Simulation summary

Calculations on a 2D sheet of InSbSeTe₂ (+3% biaxial strain in its plane) with PBE yield a directionally averaged hole effective mass (harmonic mean) of 0.927 m0, an energy difference ΔE with respect to the unstrained lattice of 12.28 meV/atom and an average in-plane stress σ_2D (+ tensile, − compressive) of 2.009 N/m.

With SCAN, we obtain for BaSrHfSnO6 in F-43m (remark: doubtful) a directionally averaged hole effective mass (harmonic mean) of 1.201 m0.